Calculated properties

crystal	system	method	remark	result
gaseous BF3(SMe2)	name: (dimethyl sulfide)trifluoroboron	r2SCAN-D4//ωB97X-D3(BJ)	not checked against measurements	vertical ionization energy 10.13 eV; adiabatic ionization energy (the cation is in loosely held pieces) 8.72 eV; adiabatic electron affinity (the anion is in loosely held pieces) 0.45 eV; anion vertical detachment energy (the anion is in loosely held pieces) 3.78 eV
gaseous Bi(OH)2	name: dihydroxobismuth	B2GP-PLYP-D3(BJ)//ωB97X-D3(BJ)	not checked against measurements	vertical ionization energy 7.82 eV; adiabatic ionization energy 7.45 eV; vertical electron affinity 1.00 eV; adiabatic electron affinity 1.30 eV; anion vertical detachment energy 1.43 eV
gaseous ZrCl3Br	name: bromotrichlorozirconium	CCSD(T)//ωB97X-D3(BJ)	-	vertical ionization energy 11.31 eV
gaseous Sb(OMe)	name: methoxoantimony	CCSD(T)//ωB97X-D3(BJ)	not checked against measurements	vertical ionization energy 7.85 eV; adiabatic ionization energy 7.71 eV; vertical electron affinity 1.02 eV; adiabatic electron affinity 1.15 eV; anion vertical detachment energy 1.18 eV
gaseous Ru(CO)3(tBu-dad)	name: tricarbonyl(1,4-di-tert-butyl-1,4-diazabutadiene)ruthenium	B2GP-PLYP-D3(BJ)//ωB97X-D3(BJ)	not checked against measurements; spin-contaminated	vertical ionization energy 6.12 eV; adiabatic ionization energy 5.98 eV; vertical electron affinity 1.06 eV; adiabatic electron affinity 1.57 eV
gaseous AsN	name: arsenic mononitride	B2GP-PLYP-D3(BJ)//ωB97X-D3(BJ)	spin-contaminated	vertical ionization energy 11.67 eV; adiabatic ionization energy 11.77 eV
gaseous HfCp(NMe2)2	name: (cyclopentadienyl)bis(dimethylamido)hafnium	r2SCAN-D4//ωB97X-D3(BJ)	not checked against measurements	vertical ionization energy 5.53 eV; adiabatic ionization energy 5.27 eV
gaseous Ru(C2Me2)(CO)3	name: (2-butyne)tricarbonylruthenium	B2GP-PLYP-D3(BJ)//ωB97X-D3(BJ)	not checked against measurements	vertical ionization energy 8.81 eV; adiabatic ionization energy 7.66 eV; vertical electron affinity 0.80 eV; adiabatic electron affinity 1.35 eV; anion vertical detachment energy 1.74 eV
gaseous ZnCl2(OMe2)	name: dichloro(dimethyl ether)zinc	B2GP-PLYP-D3(BJ)//ωB97X-D3(BJ)	not checked against measurements	vertical ionization energy 10.61 eV; adiabatic ionization energy 10.03 eV; adiabatic electron affinity (the anion is in loosely held pieces) 0.57 eV; anion vertical detachment energy (the anion is in loosely held pieces) 2.56 eV
gaseous Ru(PhEt)(C4H6)	name: (butadiene)(ethylbenzene)ruthenium	r2SCAN-D4//ωB97X-D3(BJ)	not checked against measurements	vertical ionization energy 6.76 eV; adiabatic ionization energy 6.19 eV
gaseous BMe(NMe2)2	name: bis(dimethylamino)(methyl)borane	r2SCAN-D4//ωB97X-D3(BJ)	this method's mean absolute error is over its lab check's limit	vertical ionization energy 7.24 eV
gaseous Zr(O)H2	name: dihydridooxozirconium	ωB97M-V//ωB97X-D3(BJ)	not checked against measurements	vertical ionization energy 10.32 eV; adiabatic ionization energy (the cation is rearranged) 7.35 eV; vertical electron affinity 1.18 eV; adiabatic electron affinity 1.31 eV; anion vertical detachment energy 1.39 eV